Computed values

According to r²SCAN+D3(BJ)-ATM, Cd substituting for In (site 2 of 4) in HgIn4P4S (space group R3m) (1 in 16) has a substitution energy E_sub of 1.27 eV.
At the HSE06 level, the (001) surface of TaNb2 (space group I4/mmm) (19.7 Å film) shows an E_vac − EF of 3.58 eV.
At the vdW-DF-cx level, neutral I on the Pd site in rubidium hexaiodopalladate(IV) (space group No. 87) (supercell of 36 atoms) (remark: doubtful) shows a total spin moment ms of the cell of 0.491 Bohr magnetons and a max. atomic spin moment ms of 0.103 Bohr magnetons.
At the GW (G0W0 from HSE06) level, cubic B₄As₃P (space group P4̄3m, #215) shows an onset of the high-absorption region (α ≥ 10/μm) of 4.289 eV, a reflectance (589 nm) of 25.22 %, an index of refraction at 589 nm of 3.018, an optical extinction coefficient at a wavelength of 589 nm of 0.000, an index of refraction at 193 nm of 4.983 and an optical extinction coefficient at a wavelength of 193 nm of 2.054.
At the r2SCAN level, monoclinic CaGaAlS₄ (space group C2/c, #15) shows a computed maximum gap around the Fermi energy of 2.057 eV and a computed gap between the highest occupied and lowest unoccupied levels of 2.057 eV.
According to SevenNet-0 (machine-learned potential), SrAgTaS4 (space group P21/m) (remark: doubtful: it relaxed to a cell whose proportions differ from the given one's by over 8%) has a bulk modulus B of 12 GPa.
According to HSE06, the (100) surface of Pt2Au3Ag2 (space group C2/m) (9.5 Å film) (remark: doubtful: it includes the strain energy of another functional's geometry) has a surface energy of 1.27 J/m².
According to HSE06, a (110) film of YPdNiIn (about 9 Å thick, with Tl for the outermost In) has an electronic DOS in a window of about ±0.2 eV centered on the Fermi energy of 0.438 states/eV per atom.
According to HSE12s, an orthorhombic Ta₂Rh₃(010) slab (space group Fdd2, #43) (13.1 Å slab) has an electronic DOS in a window of about ±0.2 eV centered on the Fermi energy of 0.626 states/eV per atom.
According to HSE06, Sb(Ge) (site 1 of 2) in tetragonal BeCdGe₂As₄ (space group I4̄, #82) (substitution level 1/10) (remark: doubtful) has a total spin moment ms of the cell of 0.250 Bohr magnetons and a max. atomic spin moment ms of 0.025 Bohr magnetons.
According to r2SCAN, a hexagonal Ir₃Zn(112̄0) slab (space group P6̄m2, #187) (5.4 Å slab) has an E_vac − EF of 4.79 eV.
At the r2SCAN level, an orthorhombic YNiAl₂(100) slab (space group Cmmm, #65) (10.4 Å slab) shows an electronic DOS in a window of about ±0.2 eV centered on the Fermi energy of 0.767 states/eV per atom.
At the PBEsol level, Sn(B) (site 5 of 5) in orthorhombic MgB₇ (space group Imma, #74) (substitution level 1/56) (remark: doubtful: it relaxed to a cell whose proportions differ from the given one's by over 8%) shows a substitution energy E_sub of 6.27 eV.
According to PBEsol, Bi(Pd) in trigonal PdSnF₆ (space group P3̄1c, #163) (substitution level 1/6) has an electronic DOS in a window of about ±0.4 eV centered on the Fermi energy of 0.496 states/eV per atom.
At the HSEsol level, In substituting for Si in CrB-type YSi (space group Cmcm) (1 in 16) shows an electronic DOS in a window of about ±0.4 eV centered on the Fermi energy of 0.436 states/eV per atom.
At the r²SCAN+D3(BJ)+SOC level, a rhombohedral Sc₂PAs(112̄0) slab (space group R3̄m, #166) (3.8 Å slab) (remark: doubtful: it includes the strain energy of another functional's geometry) shows a surface energy of 1.48 J/m².